First-principles data

When ordered Hf0.5Zr0.5SnS4 in C2/m (-1.2% biaxial strain in the (001) plane) is calculated with SevenNet-l3i5 (machine-learned potential), the volume per atom is 24 Å^3/atom.